DFT results

Within r2SCAN+SOC, the point defect Vac_Te^0 (site 1 of 2) in La5AgTe8 (space group I-4, #82) (28-atom cell, from the pure elements) (remark: doubtful: it includes the strain energy of another functional's geometry) is found to have a formation energy of 2.7 eV.

V3Mo5N8 (space group P-6m2, #187) was studied in DFT (r2SCAN), where its density of states within about 0.4 eV of the Fermi level equals 0.409 states/eV per atom.